Simulation summary

With TM, we obtain for a (100) slab of tetragonal CsNa2TaS4 (space group I-42m, no. 121) (3.6 Å thick film) a conduction band minimum below the vacuum level of 3.05 eV.
Calculations on a two-dimensional structure of Hf2TiSe6 with r2SCAN yield a conduction band minimum below the vacuum level of 5.24 eV.
With WC, we obtain for a (010) slab of monoclinic ZnGePAs (space group Cc, no. 9) (3.9 Å thick film) a conduction band minimum below the vacuum level of 4.40 eV.
Calculations on a (001) slab of monoclinic InGa2AlSe6 (space group C2/c, no. 15) (13.0 Å thick film) with HSE06 yield a conduction band minimum below the vacuum level of 4.69 eV.
With HSE06, we obtain for a (100) slab of tetragonal SrInP (space group P4/nmm, no. 129) (4.3 Å thick film) a conduction band minimum below the vacuum level of 3.16 eV.
Calculations on a (11-20) slab of trigonal SrZnBiH (space group P3m1, no. 156) (6.7 Å thick film) with HSE12 yield a conduction band minimum below the vacuum level of 2.59 eV.
Calculations on a (110) slab of cubic KNa2P (space group Fm-3m, no. 225) (10.1 Å thick film) with vdW-DF-cx yield a conduction band minimum below the vacuum level of 2.56 eV.
Calculations on a (100) slab of tetragonal NaBGeO4 (space group I-4, no. 82) (12.1 Å thick film) with LAK yield a conduction band minimum below the vacuum level of 3.86 eV.
Calculations on a two-dimensional structure of monoclinic HfSeTe (space group C2/m, no. 12) (3-layer) with HSE06+D3(BJ) (remark: doubtful: this k-mesh is coarse for a metal) yield a conduction band minimum below the vacuum level of 4.79 eV.
With r2SCAN, we obtain for the (110) surface of RbKBrI (space group P4/mmm) (3.5 Å film) a conduction band minimum below the vacuum level of 1.13 eV.
With HSEsol, we obtain for a two-dimensional structure of trigonal La2SnI2 (space group P-3m1, no. 164) (1-layer-thick film) a conduction band minimum below the vacuum level of 4.21 eV.
Calculations on a two-dimensional structure of In4S2Se3Te with HLE16 (remark: doubtful) yield a conduction band minimum below the vacuum level of 6.52 eV.
With HSE06, we obtain for a (100) slab of orthorhombic In4AlPSb4 (space group Imm2, no. 44) (8.9 Å thick film) a conduction band minimum below the vacuum level of 3.67 eV.
Calculations on the (010) surface of KAsF6 (space group C2/m) (15.4 Å film) with HISS yield a conduction band minimum below the vacuum level of 2.75 eV.
With r2SCAN, we obtain for a (11-20) slab of rhombohedral Mg2Cd3Te5 (space group R3m, no. 160) (9.2 Å thick film) a conduction band minimum below the vacuum level of 3.52 eV.
Calculations on a (11-20) slab of trigonal MgZn2O3 (space group P-3m1, no. 164) (6.0 Å thick film) with optB88-vdW yield a conduction band minimum below the vacuum level of 4.24 eV.
In the lab, BN (cubic, F-43m) shows an electron affinity of -0.3 eV. With r2SCAN, we obtain for a two-dimensional structure of h-boron nitride (2-layer) a conduction band minimum below the vacuum level of 1.01 eV.
Calculations on a (110)-oriented film of magnesium dicarbide (slab thickness of about 14 Å) with WC yield a conduction band minimum below the vacuum level of 4.04 eV.
With rev-vdW-DF2, we obtain for a two-dimensional structure of monoclinic RhSeI (space group P2_1/m, no. 11) (1-layer-thick film) a conduction band minimum below the vacuum level of 4.38 eV.
Calculations on a (010) slab of double perovskite Ca2FeReO6 (5.5 Å thick film) with HSE06 yield a conduction band minimum below the vacuum level of 3.66 eV.
With PBEsol, we obtain for a (100) slab of tetragonal BeAg2SnS4 (space group I-42m, no. 121) (10.5 Å thick film) a conduction band minimum below the vacuum level of 4.48 eV.
In the lab, CdTe (zinc blende, F-43m) shows an electron affinity of 4.28 eV (300 K). Calculations on a (001) slab of orthorhombic cadmium(II) telluride (space group Pnma, no. 62) (11.5 Å thick film) with MGGAC yield a conduction band minimum below the vacuum level of 3.72 eV.
Calculations on the (001) surface of ZnVO3 (space group P-1) (10.0 Å film) with r²SCAN+rVV10 yield a conduction band minimum below the vacuum level of 4.37 eV.
With LDA, we obtain for a (001) slab of pyrite-type lead(IV) oxide (5.4 Å thick film) a conduction band minimum below the vacuum level of 7.10 eV.